{"compound": "(010)-oriented FeV2O6 surface", "space_group": "P-1, triclinic", "system": "on: anion", "method": "r²SCAN+U", "adsorption energy of H on an anion [eV]": -0.82}
{"compound": "Cu2SnSe2S", "space_group": "Cmc21, orthorhombic", "method": "r²SCAN", "bulk modulus [GPa]": 65}